Computed values

AlCaPt [Pnma, orthorhombic] by r²SCAN => D_calc 7.29 g/cm³, ΔE vs. competing phases -17 meV per atom, energy of cohesion 4.82 eV atom⁻¹, density of states at the Fermi level 0.42 per eV per atom
Mg2ZnBN3 [R3m] by r2SCAN+rVV10 => D_calc 3.30 g/cm³, ΔE vs. competing phases 6 meV per atom, energy of cohesion 4.60 eV atom⁻¹
Cl2GeO [Cmc21, orthorhombic] by r²SCAN => D_calc 2.31 g/cm³, ΔE vs. competing phases 36 meV per atom, energy of cohesion 3.66 eV atom⁻¹
B2F7Rb [C2/c, monoclinic] by r2SCAN+rVV10 => D_calc 2.64 g/cm³, ΔE vs. competing phases 20 meV per atom, energy of cohesion 5.12 eV atom⁻¹
tetragonal LiYO2 [I41/amd] by PBEsol => D_calc 4.23 g/cm³; vs experimental value: LiYO2 (phase not stated): density 4.12 g/cm³
AsN2SbTh2 [P-4m2, tetragonal] by r2SCAN+rVV10 => D_calc 8.61 g/cm³, ΔE vs. competing phases -1 meV per atom, energy of cohesion 6.22 eV atom⁻¹, density of states at the Fermi level 0.14 per eV per atom
K2PtP2 [Cmcm] by r²SCAN => D_calc 3.99 g/cm³, ΔE vs. competing phases 13 meV per atom, energy of cohesion 3.50 eV atom⁻¹
Li2PtO3 (lithium platinate) [C2/m, monoclinic] by r²SCAN => D_calc 7.67 g/cm³, ΔE vs. competing phases -78 meV per atom, energy of cohesion 4.39 eV atom⁻¹